Simulation summary

Calculations on Hf2ZrO6 (Immm) with PBE0 yield a theoretical smallest direct gap of 5.969 eV. Calculations on K2SrSnBr6 (P4/m) (at 4 GPa) with DFT-LDA yield a volume of 30.7 Å³ per atom.